open-framework Si (Si24) [Cmcm, No. 63], neutral interstitial Si (Si(i)), 36-atom cell, from the pure elements / MEAM (force field) / defect formation energy 2.0 eV
MgPb2S2Se [C2/m], neutral Mg vacancy, 30-atom cell, from the pure elements / LDA / defect formation energy 3.4 eV
hcp Ag, neutral interstitial Ag (Ag(i)), 36-atom cell, from the pure elements / MACE-MPA-0 (machine-learned potential) / defect formation energy 3.2 eV
WGeSi [Fmm2, No. 42], neutral Si-on-Ge antisite (Si(Ge)) (next to 1 Ge, 4 Si and 5 W), 27-atom cell, from the pure elements / r²SCAN (remark: doubtful: it includes the strain energy of another functional's geometry) / defect formation energy -0.6 eV
Ti2CN [R-3m, No. 166], neutral N-site vacancy (V(N)), 28-atom cell, from the pure elements / vdW-DF2 (remark: doubtful: it includes the strain energy of another functional's geometry) / defect formation energy 2.9 eV
ordered Sn0.5Ge0.25Si0.25 [P3m1, No. 156], neutral Sn-on-Ge antisite (Sn(Ge)) (next to 1 Si and 3 Sn), 32-atom cell, from the pure elements / PBE (remark: doubtful: it includes the strain energy of another functional's geometry) / defect formation energy 0.4 eV
yttrium lutetium tantalum oxide (YLuTa2O8) [C2, No. 5], neutral Lu-on-Ta antisite (Lu(Ta)) (site 1 of 2), 24-atom cell, from the pure elements / PBE / defect formation energy 3.9 eV
TiP-type ZrAs, neutral Zr-site vacancy (V(Zr)), 32-atom cell, As-rich / LDA (remark: doubtful: it includes the strain energy of another functional's geometry) / defect formation energy 1.1 eV